When molybdenum replacing arsenic (Mo_As) in PbAs2O6 (#162) (at the chemical potential limit most favorable to the defect) is calculated with r2SCAN with HSE06 band edges, the E_f(q = +1, EF = E_VBM) is -0.48 eV, the E_f(q = 0, EF = E_VBM) is 1.18 eV and the E_f(q = -1, EF = E_VBM) is 4.49 eV.